DFT results

Formula & Case & Functional & Remark & Ge-H distance at the transition state (a bond that the reaction forms) [Å] & Scissile Ge–H bond length in the transition structure [Å] & TS bond distance of the Ge–Ge bond cleaved in the reaction [Å] & Lower bound for the imaginary wavenumber at the transition state [cm^-1] \\
\hline
dimerized Si$_{0.5}$Ge$_{0.5}$(100)-(2×1) with all dimer atoms singly capped by hydrogen & etch step (*Ge)GeH3 → *GeH + GeH2(g) (GeH2 leaving; once the site has reacted with 2 H2), supercell cross-section 1.22 nm² & r2SCAN+rVV10 & one random arrangement of the alloy; the saddle covers only part of the step & 1.88 & 1.73 & 2.54 & 303 \\